Computed values

* In-Zn-O in the amorphous phase (In:Zn at. ratio 1:5), Zn atom (bonded to 4 O; 3.44 Å from the defect) at an O vacancy holding one H (charge +1; as H on metal; the missing O was bonded to 1 In and 3 Zn; nearest metals Zn at 2.1 Å, Zn at 2.2 Å, Zn at 2.4 Å, In at 2.4 Å and Zn at 3.1 Å): LAK on r2SCAN geometries (remark: such values missed their lab check; a learned potential made the glass) C_Q(⁶⁷Zn) 30.0 MHz
* reaction of adsorbed H2O with adsorbed I to give adsorbed HI and adsorbed OH on Mo(321) pre-covered with 6.3 I atoms per nm², surface cell area 1.11 nm²: rev-vdW-DF2 length of the breaking O-H bond in the transition state 1.78 angstrom, H-I bond length in the transition state (forming bond) 1.72 angstrom, magnitude of the TS imaginary frequency with the slab atoms held fixed 158 cm^-1, net Bader charge of the adsorbate at the transition state -0.56 e, zero-point energy correction to the forward activation energy -0.14 eV
* α-cristobalite SiO2(101) slab bearing 4.9 single silanols (≡Si-OH) per square nanometer of surface, band of the Al-O stretch of O bonded to Al and Hf (mixed with the Hf-O stretch of OH bonded to Hf; one mode per cell) at the reacting site after the step Hf-O-H* + AlMe3 → Hf-O-AlMe2* + CH4 (earlier: HfCl4 binds at O-H and loses Cl as HCl, then H2O replaces the grafted group's Cl with OH, releasing HCl (three times)), cell area 1.6 nm²: r2SCAN+rVV10 (remark: such values missed their lab check in r2SCAN+rVV10; the product may have lower forms; less sure, as it couples to atoms that were held) band position (harmonic approximation) 648 cm^-1
* amorphous phase of LaAlO3, reaction La-O + CH3OH → La-OCH3 + H-O of one molecule with one La-O bond, one 2.79 Å bond, chosen for its low-lying saddle point, between the attacked La (bonded to 6 O) and the leaving O (bonded to 4 La, at 87°, 127° and 130° to the bond): r2SCAN on r2SCAN+rVV10 geometries (remark: the same calculation in r2SCAN+rVV10 missed its lab check on reaction energies; a learned potential made the glass; other bonds change too; the search is unsure in glasses with a metal; the molecule falls apart with no barrier; the attacked bond doesn't fully break) ΔE_r with respect to the isolated gas molecule and the empty glass host (exothermic if < 0) -0.57 eV
* oxidative addition CoH(PF3)3(g) + CH3CH2I(g) → CoH(C2H5)I(PF3)3(g): transition-state theory with Eckart tunneling on PW6B95-D3(BJ)//ωB97X-D3(BJ) (remark: the same calculation in ωB97M-V missed its lab check on rates; may be far slower at low pressure; backside and radical paths weren't searched) base-10 logarithm of the limiting high-pressure rate constant k_∞ in cm³ molecule⁻¹ s⁻¹ at 100 °C -21.1, base-10 logarithm of the limiting high-pressure rate constant k_∞ in cm³ molecule⁻¹ s⁻¹ at 200 °C -20.0, base-10 logarithm of the limiting high-pressure rate constant k_∞ in cm³ molecule⁻¹ s⁻¹ at 300 °C -19.2, base-10 logarithm of the limiting high-pressure rate constant k_∞ in cm³ molecule⁻¹ s⁻¹ at 400 °C -18.7
* Ga-Zn-O in the amorphous phase (Ga:Zn at. ratio 1:2), O atom (of a hydroxyl; neighbours Zn at 2.04 Å (which has 4 O), Zn at 2.05 Å (4 O), Zn at 2.12 Å (4 O); H at 0.979 Å; 0.98 Å from the defect) at interstitial H (charge +1; as a hydroxyl; nearest metals Zn at 2.3 Å, Zn at 2.4 Å, Ga at 2.5 Å, Zn at 2.5 Å and Zn at 2.5 Å): r2SCAN with half a core hole (remark: such values missed their lab check; a learned potential made the glass) O K-edge absorption onset shift relative to the same atom without the defect 2.48 eV, centre-of-gravity shift of the O K-edge absorption spectrum with respect to the same atom in the defect-free cell 1.27 eV
* tetragonal P4mm PbZr0.5Ti0.5O3(001) ferroelectric capacitor with Pd(001) electrodes under short-circuit boundary conditions, 16 cation planes thick, ending in (Zr,Ti)O2 below and PbO above, ordered alloy, fcc Pd strained to fit the film, single domain: spin-polarized r2SCAN+rVV10 on geometries relaxed without spin (remark: not checked against measurements; an interface reacted) energy difference between polarization states (up minus down) -1.08 J m-2
* dipalladium silicide in P-62m, No. 189, Hf_Si, most favorable crystallographically distinct site, rich conditions limited only by the pure elements or spontaneous vacancies, no other intermetallics or compounds included: optB86b-vdW on r2SCAN geometries (remark: not checked against measurements) heat of solution of bulk hafnium at the Pd-rich limit -1.73 eV, heat of solution of bulk hafnium at the Si-rich limit 0.29 eV
* hydroxylated wurtzite ZnO(0001) with a bridging OH density of 5.6 × 10¹⁴ cm⁻², Cl atom (bonded to Zn of the surface; accepting an H bond from O) of reacted SiHCl3 (split into Cl2HSi (on O) and Cl (on Zn)), adsorbate coverage of 0.92 per nm²: r2SCAN+rVV10 (remark: the slab has an unscreened polarization field; other products may be lower) chlorine–zinc bond distance to the surface 2.27 angstrom, d(H···A) of the H-bond accepted from O 2.32 angstrom, height relative to the topmost heavy atom of the surface before adsorption 0.9 angstrom
* c-CH(O)CHCHCH2CHCH/Rh(100): rev-vdW-DF2 net Bader charge of the adsorbate -0.55 e, ΔWF on adsorption, 1.16 nm² per adsorbate -0.84 eV, highest adsorbate normal-mode frequency (harmonic approximation) 3040 cm^-1
* EI fragmentation Mn(CF3)(CO)5 + e⁻ → [CO]⁺ + Mn(CF3)(CO)4 + 2e⁻ (gas phase): PBE0-D3(BJ)//ωB97X-D3(BJ) (remark: not checked against measurements) thermodynamic threshold energy at 0 K 15.55 eV
* amorphous In-Ga-Zn oxide (In:Ga:Zn = 5:1:3), Zn atom (bonded to 4 O; 3.83 Å from the defect) at interstitial H (charge +1; as a hydroxyl; nearest metals Ga at 2.5 Å, In at 2.6 Å, In at 2.6 Å, In at 2.9 Å and In at 3.1 Å): r²SCAN (remark: such values missed their lab check; a learned potential made the glass) C_Q(⁶⁷Zn) 37.5 MHz, η_Q 0.05
* Si(111) with one H bonded to every outermost Si atom, etch step Br2(g) → Br (on a further H) + Br (on a further Si), with the surface's Si-Si and Si-H parted, which frees HBr, with the surface's Si-H formed (the first reaction of Br2 near the Si-Si back bond of (*Si)2SiBr2; once the site has reacted with 1 HBr), 1.15 nm² surface cell: HSE06-D3(BJ)//r2SCAN+rVV10 (remark: r2SCAN+rVV10 missed its lab check on barriers; another bond may react more easily) activation energy from the adsorbed state 0.95 eV, saddle-point energy relative to the separated reactants 0.49 eV, reverse reaction barrier 0.67 eV, max_(i<j) (E_j − E_i) along the reaction path 0.95 eV
* OH-terminated anatase TiO2(001) (4.7 terminal OH nm⁻²), Zr atom (in C8H26N4Zr; bonded to 4 N, and to 2 O of the surface) of reacted Zr(NMe2)4 (turned into C8H26N4Zr (with H2 from the slab, on O)), adsorbate coverage of 0.78 per nm²: PBEsol ΔSCF on r2SCAN+rVV10 geometries (remark: its lab check passed, but had no case like this; the real surface's full reconstruction is left out; its calibration, in a metal, may not carry over; other products may be lower; less sure for a transition metal in a compound) E_B(Zr 3d5/2) (adsorbate-free surface E_vac = 0, calibrated to one experimental line) 186.20 eV
* the gas-phase ion-pair formation e⁻ + Ni(CO)(PF3) → Ni(CO)⁺ + PF3⁻ + e⁻: CCSD(T)//ωB97X-D3(BJ) (remark: not checked against measurements; some of this molecule's thresholds have a large triples correction) thermodynamic threshold energy at 0 K 9.87 eV
* CH3OH* on Ir(100): rev-vdW-DF2 (remark: this method missed its lab check) adsorption energy ΔE_ads (exothermic negative) -0.76 eV, formation energy w.r.t. CH4(g) + H2O(g) + H2(g) 0.42 eV
* H_i near the SiO2/Si(001) interface at a biaxial strain of ε = −1.5%, host a-SiO2, depth from interface 1: 1.4 Å, bonded neighbors: 1 Si at q = +1, 1 O at q = -1: TASK (remark: one site in one model; one charge is only metastable; its rebonding leaves an atom further out short of a bond; the H stays a proton, with its electrons on the stack's own atoms; the same calculation in HSE06 missed its lab check) thermodynamic transition level ε(+1/0) relative to the Si valence band maximum 1.35 eV, thermodynamic transition level ε(+1/-1) relative to the Si valence band maximum 1.08 eV, thermodynamic transition level ε(0/-1) relative to the Si valence band maximum 0.81 eV
* SiO2 on Si0.5Ge0.5(001) strained to Si, O atom (bonded to 2 Si at 1.61 to 1.65 Å with an angle of 125°; 2.4 Å from the defect's centre; 3.6 Å into the amorphous SiO2 from the interface) at interstitial H (charge -1; 2.0 Å into the amorphous SiO2 from the interface) in a stack: PBEsol ΔSCF on HSE06 geometries (remark: atoms' shifts narrowly missed their lab check; one small model of the interface; the alloy is an ordered stand-in) XPS binding-energy shift of O 1s from the same atom's defect-free value -0.51 eV, initial-state O 1s binding energy shift relative to the same atom in the defect-free structure -0.75 eV, final-state component of the O 1s CLS vs. the same atom in the defect-free cell 0.24 eV
* hydroxylated monoclinic HfO2(-111), with 2.3 terminal OH, 2.3 bridging OH and 2.3 H2O per nm², reaction O-H* + Sn(NMe2)4 → O-Sn(NMe2)3* + HNMe2 (first ligand exchange), 1.31 nm² cell: HSE06-D3(BJ)//r2SCAN+rVV10 (remark: not checked against measurements) adsorption energy prior to reaction, negative for binding -1.43 eV, ΔE_rxn from the separated reactants to the separated products -0.42 eV, reaction energy from separated reactants to separated products, best site found -1.94 eV, energy of reaction from isolated reactants to adsorbed products, before any product desorbs -1.38 eV, energy required to desorb the gaseous product 0.96 eV
* amorphous phase of InGaZnO4 (270 K/ps quench), O atom (bonded to 2 In, 1 Ga and 1 Zn; 3.04 Å from the defect) at an O vacancy with one H 4.0 Å away (charge -1; as H on metal; the missing O was bonded to 2 In and 1 Ga; the metals nearest to the vacant site are Zn at 1.7 Å, In at 2.0 Å, In at 2.5 Å, Zn at 3.0 Å and Ga at 3.5 Å): LAK on r2SCAN geometries (remark: such values missed their lab check; a learned potential made the glass; it may ionize in a larger cell; metals trap two of the electrons, and in HSE06 such forms are almost never as stable as charge +1) ¹⁷O QCC (C_Q) 1.67 MHz
* diffusion of the pair of substitutional Zr and a vacancy on Ru sites along the Σ3 (111)[1-10] symmetric tilt grain boundary in CsCl-type RuAl: PBEsol (remark: not checked against measurements; the defect's lowest form includes an antisite, and might come apart) defect segregation energy with respect to bulk RuAl (negative = bound) -1.54 eV
* α-aluminum(III) oxide in R-3c, No. 167, Hf_Al-Ge_Al associate, most stable geometry for each charge state: DD-r2SCAN (remark: not checked against measurements) defect relaxation volume for q = 0 19.4 Å³, formation energy sensitivity to equibiaxial tensile strain in the (001) plane for the defect with charge 0, ∂E_form/∂ε -583 meV/%, formation energy change per unit tensile strain under [100] uniaxial stress, defect charge 0 -206 meV/%
* reaction HCOOH* → HCO* + OH* on Ru(10-15) precovered with 1.8 PhEt per nm², 1.69 nm² cell, PhEt: ethylbenzene: rev-vdW-DF2 length of the breaking C-O bond in the transition state 2.02 angstrom, magnitude of the TS imaginary frequency with the slab atoms held fixed 231 cm^-1, net Bader charge of the adsorbate at the transition state -0.87 e, zero-point energy correction to the forward activation energy -0.06 eV
* HF + SiF3(SiH2OH) → SiF4 + SiH3(OH) (in water), 1 molar in pure water, molecules treated as undissociated, explicit solvent omitted: LC-ωPBE-D3(BJ)/SMD//B3LYP-D4 (remark: checked against only a few measurements; the continuum hydrates HF too weakly) ΔG of reaction (25 °C) -125.7 kJ mol⁻¹